Calculated properties

Within r2SCAN, the recoil ejection of F from the surface of F-terminated Si(100)-(2×1) (one F per dimer atom) (kick 50° from the outward normal at a random open azimuth to the F atom, which has 1 F-Si bond to the surface and is outermost, 1.18 nm² cell at 0 K) is found to have a length of its F-Si bond to the surface (before the kick) of 1.61 Å and a Bader charge of the kicked F (before the kick) of -0.85 e.

Within r2SCAN, the recoil ejection of F from the surface of α-quartz SiO2(0001) with 9.7 geminal silanols per nm², then modified (added HF: 0.7 per nm²) (kick along the outward normal to the F atom, which has 1 F-Si bond to the surface and lies 2.44 Å below the highest atom, 1.44 nm² cell at 0 K) is found to have a length of its F-Si bond to the surface (before the kick) of 1.59 Å, a Bader charge of the kicked F (before the kick) of -0.84 e and a mean Bader charge of the Si bonded to it (before the kick) of 3.24 e.